Simulation summary

MgS2SeZn2 (space group No. 44) was studied in vdW-DF2, where its hole effective mass (harmonic mean over directions) equals 0.474 m_e.

Within HISS, Br_{Se} (next to 3 Ta) in a sheet of CSe2TaV (25% Br-doped) is found to have a density of states within about 0.4 eV of the Fermi energy of 0.203 states/eV per atom.